Al7BN8 [Cm, monoclinic], Ag on the Al site (Ag_Al), ordered compound, not a random alloy, Wyckoff site 4b, 4 × N at d_avg = 1.90 Å by HSE06 → d_min(Ag–N), q = +3 2.08 Å, Ag off-site displacement, q = +3 0.49 Å, d_min(Ag–N), q = +2 2.09 Å, Ag off-site displacement, q = +2 0.29 Å, d_min(Ag–N), q = 0 2.10 Å, Ag off-site displacement, q = 0 0.23 Å